DFT results

When a Br substitutional on S (Br_S) in wurtzite CdS (growth conditions chosen to minimise the dopant's formation energy, chemical potentials of -1.57 eV (Br) and -1.57 eV (S) referenced to the elements) is calculated with r²SCAN+rVV10 with HSE06 band edges (remark: not checked against measurements), the defect formation energy ΔH_D,q (q = +1, E_F = E_V) is -1.41 eV and the midgap formation energy is -0.29 eV.
When an Ag substitutional on B (Ag_B) in Al7BN8 [Cm, #8] (ordered phase of the alloy, optimal growth conditions for incorporation, chemical potentials of 0 eV (Ag) and -1.72 eV (B) relative to their elemental references) is calculated with r²SCAN with HSE06 band edges (remark: the host itself is unstable; the chemical potentials are unsure; not converged with the cell's size; the defect may not keep this charge in a larger cell; not checked against measurements), the defect formation energy ΔH_D,q (q = +2, E_F = E_V) is 2.90 eV.
We ran r²SCAN+rVV10 with HSE06 band edges on a S substitutional on Sb (S_Sb) in Al4Sb3As [P-43m, #215] (ordered phase of the alloy, optimal growth conditions for incorporation, chemical potentials of -2.1 eV (S) and -0.48 eV (Sb) relative to their elemental references) (remark: not checked against measurements) and found that its defect formation energy ΔH_D,q (q = +1, E_F = E_V) is 0.06 eV, its defect formation energy ΔH_D,q (q = -1, E_F = E_V) is 2.94 eV and its midgap formation energy is 0.77 eV.
We ran HSE06 on a Sn substitutional on Se (Sn_Se) in cristobalite-like GeSe2 [I-42d, #122] (using elemental reference phases for the atomic chemical potentials) (remark: not checked against measurements) and found that its defect formation energy ΔH_D,q (q = +2, E_F = E_V) is -0.04 eV.
When an interstitial Pd atom (Pd_i) in MgZnO2 [Pmc21, #26] (ordered alloy, at the chemical-potential limit that minimizes the defect formation energy, μ_Pd = 0 eV referenced to the element) is calculated with r²SCAN with HSE06 band edges (remark: a lower state may be missing; not checked against measurements), the defect formation energy ΔH_D,q (q = +1, E_F = E_V) is 2.05 eV, the defect formation energy ΔH_D,q (q = 0, E_F = E_V) is 4.07 eV and the midgap formation energy is 3.98 eV.
We ran r²SCAN with HSE06 band edges on a Nb substitutional on Al (Nb_Al) in InAl3P4 [P-43m, #215] (ordered phase of the alloy, optimal growth conditions for incorporation, chemical potentials of -1.45 eV (Nb) and -0.74 eV (Al) relative to their elemental references) (remark: the defect may not keep this charge in a larger cell; not checked against measurements) and found that its defect formation energy ΔH_D,q (q = -2, E_F = E_V) is 8.04 eV.
We ran r²SCAN+rVV10 with HSE06 band edges on Cd on Sb's site in stibnite Sb2S3 [Pnma] (on the 4c site with 6 S neighbours at a mean 2.84 Å, in the growth that favours it most, with chemical potentials relative to the elements of -1.57 eV for Cd and -0.8 eV for Sb) (remark: not checked against measurements) and found that its defect formation energy ΔH_D,q (q = +1, E_F = E_V) is 0.28 eV, its defect formation energy ΔH_D,q (q = -1, E_F = E_V) is 1.23 eV and its midgap formation energy is 0.31 eV.
We ran r²SCAN+rVV10 with HSE06 band edges on a P substitutional on Te (P_Te) in Bi3SbTe6 [R-3m, #166] (ordered alloy, 6c site, 3 Bi neighbours at a mean 3.07 Å, most favourable growth conditions, Δμ_P = 0 eV and Δμ_Te = -0.22 eV relative to the elements) (remark: not checked against measurements) and found that its defect formation energy ΔH_D,q (q = +1, E_F = E_V) is 1.57 eV, its defect formation energy ΔH_D,q (q = -1, E_F = E_V) is 1.17 eV and its midgap formation energy is 0.82 eV.
We ran r²SCAN+rVV10 with HSE06 band edges on interstitial Ti in Al2SbAs [P-4m2] (an ordered alloy, in the growth that favours it most, with chemical potentials relative to the elements of -1.17 eV for Ti) (remark: a lower state may be missing; not checked against measurements) and found that its defect formation energy ΔH_D,q (q = +2, E_F = E_V) is 0.65 eV, its defect formation energy ΔH_D,q (q = +1, E_F = E_V) is 1.10 eV and its midgap formation energy is 1.77 eV.
We ran r²SCAN with HSE06 band edges on a P substitutional on La (P_La) in cubic La2O3 (Wyckoff site 8a, coordination number 6 with O ligands, mean distance 2.45 Å, optimal growth conditions for this dopant, elemental-referenced chemical potentials -0.62 eV (P) and -3.02 eV (La)) (remark: not checked against measurements) and found that its defect formation energy ΔH_D,q (q = +2, E_F = E_V) is -3.25 eV, its defect formation energy ΔH_D,q (q = +1, E_F = E_V) is 0.65 eV, its defect formation energy ΔH_D,q (q = 0, E_F = E_V) is 3.31 eV and its midgap formation energy is 1.67 eV.
When a Co substitutional on Bi (Co_Bi) in BiSbTe3 [P2/m, #10] (ordered phase of the alloy, optimal growth conditions for incorporation, chemical potentials of -0.37 eV (Co) and -0.49 eV (Bi) relative to their elemental references) is calculated with r²SCAN+rVV10 with HSE06 band edges (remark: an unsure finite-size correction; not checked against measurements), the defect formation energy ΔH_D,q (q = -1, E_F = E_V) is 1.27 eV, the defect formation energy ΔH_D,q (q = -2, E_F = E_V) is 1.68 eV and the midgap formation energy is 0.97 eV.
When a B substitutional on Si (B_Si) in ZrSiO4 [I41/amd, #141] (at chemical potentials of 0 eV (B) and 0 eV (Si) with respect to the elemental reference phases) is calculated with r²SCAN with HSE06 band edges (remark: the defect may not keep this charge in a larger cell; not checked against measurements), the defect formation energy ΔH_D,q (q = +2, E_F = E_V) is 3.94 eV.
We ran HSE06 on a Li substitutional on Zr (Li_Zr) in ferroelectric orthorhombic ZrO2 (using elemental reference phases for the atomic chemical potentials) (remark: a hybrid suits this metal reservoir poorly; not checked against measurements) and found that its defect formation energy ΔH_D,q (q = +2, E_F = E_V) is 8.21 eV.
We ran r²SCAN+rVV10 with HSE06 band edges on a Sb substitutional on Mg (Sb_Mg) in Mg3CdTe4 [P-43m, #215] (ordered phase of the alloy, optimal growth conditions for incorporation, chemical potentials of 0 eV (Sb) and -1.83 eV (Mg) relative to their elemental references) (remark: the defect may not keep this charge in a larger cell; an unsure finite-size correction; not checked against measurements) and found that its defect formation energy ΔH_D,q (q = +3, E_F = E_V) is -0.02 eV.
We ran r²SCAN with HSE06 band edges on a Bi substitutional on As (Bi_As) in Al8SbAs7 [F-43m, #216] (ordered alloy, Wyckoff position 4b coordinated by 4 Al atoms at 2.48 Å on average, with Bi and As chemical potentials of 0 and 0 eV referenced to the pure elements) (remark: not checked against measurements) and found that its defect formation energy ΔH_D,q (q = 0, E_F = E_V) is 1.53 eV and its midgap formation energy is 1.53 eV.